Computed values

[r2SCAN] fcc Nd (space group No. 225) (remark: 4f moments left out): net magnetic moment μ = 0.00 μB/atom